Computed values

rev-vdW-DF2 gives the band of the antisymmetric deformation of CH3 bonded to C (mixed with the antisymmetric deformation of CH3 bonded to N; scissor of CH2 bonded to C and N; 5 modes per cell) at the reacting site before the step (O)2Hf(NEtMe)2* + H2O → (O)2Hf(NEtMe)(OH)* + HNEtMe (earlier: Hf(NEtMe)4 binds at O-H and loses NEtMe as HNEtMe, then the grafted group loses NEtMe as HNEtMe to another O-H) on amorphous SiO2 surface carrying 4.1 × 10¹⁴ OH/cm² (1.5 nm² surface cell) (remark: such values missed their lab check in r2SCAN+rVV10; one small patch, and a learned potential made the glass) an ω_harm (intensity-weighted mean) of 1444 cm^-1.